Computed values

Q: What does WC give for LaAgSeTe in P2₁/c (in the LaAgSTe lattice)?
A: The theoretical minimum direct band gap is 0.589 eV.

Task: estimate the r2SCAN0 result for MgSnO₂ in P2₁/m (uniaxial strain ∥ [010]: +1%).
Answer: theoretical minimum direct band gap 4.168 eV

Q: What does HSE03 give for tungsten triselenide in P4/ncc?
A: The theoretical minimum direct band gap is 0.643 eV.

Task: estimate the GFN1-xTB (tight binding) result for rocksalt silver monobromide in Fm3̄m (biaxially strained by +1% in the (111) plane, cell otherwise fixed).
Answer: theoretical minimum direct band gap 3.027 eV
As measured, unstrained AgBr (phase not stated) has a smallest direct gap of 4.44 eV (4.2 K, exciton peak plus binding energy, optical absorption).

Task: estimate the HSE06@PBE result for CsRbSnBr₃I₃ in C2.
Answer: theoretical minimum direct band gap 1.383 eV

Task: estimate the DFT (PBEsol) result for SnSi₂O₆ in C222 (uniaxial strain ∥ [010]: -1.2%).
Answer: theoretical minimum direct band gap 3.288 eV

Task: estimate the mBJ result for MgScGaO4 in R3m (+1.6% biaxial strain in the (0001) plane, other dimensions held).
Answer: theoretical minimum direct band gap 5.237 eV

Q: What does GFN1-xTB (tight binding) give for ordered MoS₁.₅Se₀.₅ in C2/m (ε_biax = -0.8% in the (100) plane)?
A: The theoretical minimum direct band gap is 1.747 eV.